{"compound": "hexagonal Na3Sr3GaP4", "space_group": "P6_3mc", "method": "r²SCAN, static, by perturbation theory", "powder's static d [pm/V]": 13.41, "largest static d for like polarisations [pm/V]": 21.28}